Compound	Method	Remark	Result
Cd0.375Mg0.625S0.1875Te0.8125/Hg0.5Zn0.25Cd0.25Te on MgS0.125Te0.875(001)	HSE06 + spin-orbit coupling	-	conduction band offset Ec(Hg0.5Zn0.25Cd0.25Te) − Ec(Cd0.375Mg0.625S0.1875Te0.8125) -0.853 eV; valence band offset Ev(Cd0.375Mg0.625S0.1875Te0.8125) − Ev(Hg0.5Zn0.25Cd0.25Te) -0.728 eV; theoretical band gap Eg of Cd0.375Mg0.625S0.1875Te0.8125 2.109 eV; theoretical band gap Eg of Hg0.5Zn0.25Cd0.25Te 0.528 eV
junction between In0.4375Ga0.5625As0.375Sb0.625 and InxAl1−xAs (x = 0.8125), pseudomorphic on GaSb(001)	HSE06 + spin-orbit coupling	-	conduction band offset Ec(In0.8125Al0.1875As) − Ec(In0.4375Ga0.5625As0.375Sb0.625) -0.207 eV; valence band offset Ev(In0.4375Ga0.5625As0.375Sb0.625) − Ev(In0.8125Al0.1875As) 0.474 eV; theoretical band gap Eg of In0.4375Ga0.5625As0.375Sb0.625 0.280 eV; theoretical band gap Eg of In0.8125Al0.1875As 0.548 eV
junction between AlxGa1−xAs (x = 0.5625) and In0.25Al0.75As0.3125P0.6875, pseudomorphic on GaAs(110)	HSE06 + spin-orbit coupling	-	conduction band offset Ec(In0.25Al0.75As0.3125P0.6875) − Ec(Al0.5625Ga0.4375As) -0.252 eV; valence band offset Ev(Al0.5625Ga0.4375As) − Ev(In0.25Al0.75As0.3125P0.6875) 0.379 eV; theoretical band gap Eg of Al0.5625Ga0.4375As 1.943 eV; theoretical band gap Eg of In0.25Al0.75As0.3125P0.6875 2.070 eV
junction between CdTe and CdxMg1−xTe (x = 0.8125), pseudomorphic on CdTe(110)	HSE06 + spin-orbit coupling	-	conduction band offset Ec(Cd0.8125Mg0.1875Te) − Ec(CdTe) 0.164 eV; valence band offset Ev(CdTe) − Ev(Cd0.8125Mg0.1875Te) 0.120 eV; theoretical band gap Eg of CdTe 1.266 eV; theoretical band gap Eg of Cd0.8125Mg0.1875Te 1.551 eV
junction between HgxZn1−xS (x = 0.5) and Ge, pseudomorphic on GaAs(110)	HSE06 + spin-orbit coupling	this method failed a lab check: barrier for electrons	conduction band offset Ec(Ge) − Ec(Hg0.5Zn0.5S) 0.628 eV
YAl0.25Lu0.75O3/Sr0.5Pb0.5TiO3 on NdScO3(001)	a dielectric-dependent hybrid + spin-orbit coupling	this method failed a lab check: barrier for electrons	conduction band offset Ec(Sr0.5Pb0.5TiO3) − Ec(YAl0.25Lu0.75O3) -2.980 eV
junction between In0.9375Al0.0625As0.5P0.5 and In0.8125Al0.0625Ga0.125As0.5P0.5, pseudomorphic on InP(001)	HSE06 + spin-orbit coupling	-	conduction band offset Ec(In0.8125Al0.0625Ga0.125As0.5P0.5) − Ec(In0.9375Al0.0625As0.5P0.5) 0.021 eV; valence band offset Ev(In0.9375Al0.0625As0.5P0.5) − Ev(In0.8125Al0.0625Ga0.125As0.5P0.5) 0.038 eV; theoretical band gap Eg of In0.9375Al0.0625As0.5P0.5 0.972 eV; theoretical band gap Eg of In0.8125Al0.0625Ga0.125As0.5P0.5 1.030 eV
junction between Zn0.8125Mg0.1875S0.0625Se0.9375 and Ge1−xSnx (x = 0.0625), pseudomorphic on GaAs(110)	HSE06 + spin-orbit coupling	this method failed a lab check: barrier for electrons	conduction band offset Ec(Ge0.9375Sn0.0625) − Ec(Zn0.8125Mg0.1875S0.0625Se0.9375) -0.197 eV
junction between ZnxMg1−xTe (x = 0.3125) and Hg0.6875Zn0.3125Se0.0625Te0.9375, pseudomorphic on MgTe(001)	HSE06 + spin-orbit coupling	-	conduction band offset Ec(Hg0.6875Zn0.3125Se0.0625Te0.9375) − Ec(Zn0.3125Mg0.6875Te) -1.489 eV; valence band offset Ev(Zn0.3125Mg0.6875Te) − Ev(Hg0.6875Zn0.3125Se0.0625Te0.9375) -0.772 eV; theoretical band gap Eg of Zn0.3125Mg0.6875Te 2.456 eV; theoretical band gap Eg of Hg0.6875Zn0.3125Se0.0625Te0.9375 0.195 eV
junction between InAs1−xPx (x = 0.125) and InxAl1−xAs (x = 0.8125), pseudomorphic on InAs(001)	HSE06 + spin-orbit coupling	-	conduction band offset Ec(In0.8125Al0.1875As) − Ec(InAs0.875P0.125) 0.189 eV; valence band offset Ev(InAs0.875P0.125) − Ev(In0.8125Al0.1875As) 0.018 eV; theoretical band gap Eg of InAs0.875P0.125 0.382 eV; theoretical band gap Eg of In0.8125Al0.1875As 0.589 eV
In0.6875Al0.3125As/In0.5Ga0.5As on InP(001)	HSE06 + spin-orbit coupling	-	conduction band offset Ec(In0.5Ga0.5As) − Ec(In0.6875Al0.3125As) -0.248 eV; valence band offset Ev(In0.6875Al0.3125As) − Ev(In0.5Ga0.5As) -0.103 eV; theoretical band gap Eg of In0.6875Al0.3125As 1.003 eV; theoretical band gap Eg of In0.5Ga0.5As 0.652 eV
junction between ZnxCd1−xS (x = 0.1875) and MgSe, pseudomorphic on InP(001)	HSE06 + spin-orbit coupling	-	conduction band offset Ec(MgSe) − Ec(Zn0.1875Cd0.8125S) 1.127 eV; valence band offset Ev(Zn0.1875Cd0.8125S) − Ev(MgSe) 0.244 eV; theoretical band gap Eg of Zn0.1875Cd0.8125S 2.152 eV; theoretical band gap Eg of MgSe 3.524 eV
junction between CdSe1−xTex (x = 0.9375) and CdxMg1−xTe (x = 0.6875), pseudomorphic on CdTe(001)	HSE06 + spin-orbit coupling	-	conduction band offset Ec(Cd0.6875Mg0.3125Te) − Ec(CdSe0.0625Te0.9375) 0.351 eV; valence band offset Ev(CdSe0.0625Te0.9375) − Ev(Cd0.6875Mg0.3125Te) 0.176 eV; theoretical band gap Eg of CdSe0.0625Te0.9375 1.199 eV; theoretical band gap Eg of Cd0.6875Mg0.3125Te 1.725 eV
Si0.21875Ge0.78125/Ge on Si0.21875Ge0.78125(110)	HSE06 + spin-orbit coupling	-	conduction band offset Ec(Ge) − Ec(Si0.21875Ge0.78125) -0.066 eV; valence band offset Ev(Si0.21875Ge0.78125) − Ev(Ge) -0.228 eV; theoretical band gap Eg of Si0.21875Ge0.78125 0.948 eV; theoretical band gap Eg of Ge 0.654 eV
junction between GaAs and In0.25Al0.75As0.3125P0.6875, pseudomorphic on GaAs(110)	HSE06 + spin-orbit coupling	-	conduction band offset Ec(In0.25Al0.75As0.3125P0.6875) − Ec(GaAs) 0.072 eV; valence band offset Ev(GaAs) − Ev(In0.25Al0.75As0.3125P0.6875) 0.694 eV; theoretical band gap Eg of GaAs 1.304 eV; theoretical band gap Eg of In0.25Al0.75As0.3125P0.6875 2.070 eV
In0.875Al0.125As0.3125P0.6875/In0.4375Al0.5625As on In0.375Al0.625As(001)	HSE06 + spin-orbit coupling	-	conduction band offset Ec(In0.4375Al0.5625As) − Ec(In0.875Al0.125As0.3125P0.6875) 0.316 eV; valence band offset Ev(In0.875Al0.125As0.3125P0.6875) − Ev(In0.4375Al0.5625As) -0.013 eV; theoretical band gap Eg of In0.875Al0.125As0.3125P0.6875 1.300 eV; theoretical band gap Eg of In0.4375Al0.5625As 1.603 eV
KTaO3/K0.5Ag0.5TaO3 on KTaO3(001)	a dielectric-dependent hybrid + spin-orbit coupling	this method failed a lab check: barrier for electrons	conduction band offset Ec(K0.5Ag0.5TaO3) − Ec(KTaO3) 0.076 eV
CdTe/Hg0.125Cd0.875Se0.0625Te0.9375 on CdTe(110)	HSE06 + spin-orbit coupling	-	conduction band offset Ec(Hg0.125Cd0.875Se0.0625Te0.9375) − Ec(CdTe) -0.271 eV; valence band offset Ev(CdTe) − Ev(Hg0.125Cd0.875Se0.0625Te0.9375) -0.053 eV; theoretical band gap Eg of CdTe 1.266 eV; theoretical band gap Eg of Hg0.125Cd0.875Se0.0625Te0.9375 0.943 eV
GaAs0.4375Sb0.5625/InP on InP(110)	HSE06 + spin-orbit coupling	-	conduction band offset Ec(InP) − Ec(GaAs0.4375Sb0.5625) -0.201 eV; valence band offset Ev(GaAs0.4375Sb0.5625) − Ev(InP) 0.890 eV; theoretical band gap Eg of GaAs0.4375Sb0.5625 0.695 eV; theoretical band gap Eg of InP 1.384 eV
junction between InAs1−xPx (x = 0.4375) and GaAs1−xSbx (x = 0.625), pseudomorphic on InP(001)	HSE06 + spin-orbit coupling	-	conduction band offset Ec(GaAs0.375Sb0.625) − Ec(InAs0.5625P0.4375) 0.467 eV; valence band offset Ev(InAs0.5625P0.4375) − Ev(GaAs0.375Sb0.625) -0.586 eV; theoretical band gap Eg of InAs0.5625P0.4375 0.767 eV; theoretical band gap Eg of GaAs0.375Sb0.625 0.648 eV
In0.5Ga0.5P/AlAs0.75P0.25 on GaAs(001)	HSE06 + spin-orbit coupling	-	conduction band offset Ec(AlAs0.75P0.25) − Ec(In0.5Ga0.5P) -0.168 eV; valence band offset Ev(In0.5Ga0.5P) − Ev(AlAs0.75P0.25) 0.169 eV; theoretical band gap Eg of In0.5Ga0.5P 1.940 eV; theoretical band gap Eg of AlAs0.75P0.25 1.941 eV
junction between InxGa1−xAs (x = 0.5625) and AlAs1−xSbx (x = 0.5), pseudomorphic on InP(001)	HSE06 + spin-orbit coupling	-	conduction band offset Ec(AlAs0.5Sb0.5) − Ec(In0.5625Ga0.4375As) 0.910 eV; valence band offset Ev(In0.5625Ga0.4375As) − Ev(AlAs0.5Sb0.5) 0.055 eV; theoretical band gap Eg of In0.5625Ga0.4375As 0.601 eV; theoretical band gap Eg of AlAs0.5Sb0.5 1.566 eV
junction between KSbO3 and KTaO3, pseudomorphic on SrTiO3(001)	a dielectric-dependent hybrid + spin-orbit coupling	this method failed a lab check: barrier for electrons	conduction band offset Ec(KTaO3) − Ec(KSbO3) 2.577 eV
In0.75Ga0.25P/Hg0.3125Zn0.6875S on Ge(110)	HSE06 + spin-orbit coupling	this method failed a lab check: barrier for electrons	conduction band offset Ec(Hg0.3125Zn0.6875S) − Ec(In0.75Ga0.25P) -0.481 eV
junction between AlxGa1−xAs (x = 0.0625) and AlAs1−xPx (x = 0.125), pseudomorphic on GaAs(110)	HSE06 + spin-orbit coupling	-	conduction band offset Ec(AlAs0.875P0.125) − Ec(Al0.0625Ga0.9375As) 0.010 eV; valence band offset Ev(Al0.0625Ga0.9375As) − Ev(AlAs0.875P0.125) 0.599 eV; theoretical band gap Eg of Al0.0625Ga0.9375As 1.377 eV; theoretical band gap Eg of AlAs0.875P0.125 1.987 eV
junction between AlAs1−xSbx (x = 0.75) and AlxGa1−xSb (x = 0.1875), pseudomorphic on GaSb(001)	HSE06 + spin-orbit coupling	-	conduction band offset Ec(Al0.1875Ga0.8125Sb) − Ec(AlAs0.25Sb0.75) -0.117 eV; valence band offset Ev(AlAs0.25Sb0.75) − Ev(Al0.1875Ga0.8125Sb) -0.464 eV; theoretical band gap Eg of AlAs0.25Sb0.75 1.380 eV; theoretical band gap Eg of Al0.1875Ga0.8125Sb 0.800 eV
junction between Ge and AlxGa1−xAs (x = 0.375), pseudomorphic on Ge(110)	HSE06 + spin-orbit coupling	this method failed a lab check: barrier for electrons	conduction band offset Ec(Al0.375Ga0.625As) − Ec(Ge) 0.257 eV
junction between GaAs1−xPx (x = 0.6875) and AlP, pseudomorphic on GaP(001)	HSE06 + spin-orbit coupling	-	conduction band offset Ec(AlP) − Ec(GaAs0.3125P0.6875) -0.602 eV; valence band offset Ev(GaAs0.3125P0.6875) − Ev(AlP) 0.867 eV; theoretical band gap Eg of GaAs0.3125P0.6875 1.939 eV; theoretical band gap Eg of AlP 2.204 eV
junction between ZnS1−xSex (x = 0.8125) and HgxMg1−xS (x = 0.0625), pseudomorphic on GaAs(001)	HSE06 + spin-orbit coupling	-	conduction band offset Ec(Hg0.0625Mg0.9375S) − Ec(ZnS0.1875Se0.8125) 0.121 eV; valence band offset Ev(ZnS0.1875Se0.8125) − Ev(Hg0.0625Mg0.9375S) 1.289 eV; theoretical band gap Eg of ZnS0.1875Se0.8125 2.399 eV; theoretical band gap Eg of Hg0.0625Mg0.9375S 3.809 eV
Si0.21875Ge0.6875Sn0.09375/Ge on Ge(001)	HSE06 + spin-orbit coupling	-	conduction band offset Ec(Ge) − Ec(Si0.21875Ge0.6875Sn0.09375) -0.043 eV; valence band offset Ev(Si0.21875Ge0.6875Sn0.09375) − Ev(Ge) 0.005 eV; theoretical band gap Eg of Si0.21875Ge0.6875Sn0.09375 0.753 eV; theoretical band gap Eg of Ge 0.716 eV
KTa0.5Nb0.5O3/BiInO3 on KTaO3(001)	a dielectric-dependent hybrid + spin-orbit coupling	this method failed a lab check: barrier for electrons	conduction band offset Ec(BiInO3) − Ec(KTa0.5Nb0.5O3) 1.045 eV
junction between β-(InxGa1−x)2O3 (x = 0.125) and β-Ga2O3, pseudomorphic on β-In0.25Ga1.75O3(−201)	a dielectric-dependent hybrid + spin-orbit coupling	-	conduction band offset Ec(β-Ga2O3) − Ec(β-In0.25Ga1.75O3) -0.011 eV; theoretical band gap Eg of β-In0.25Ga1.75O3 4.757 eV; theoretical band gap Eg of β-Ga2O3 4.803 eV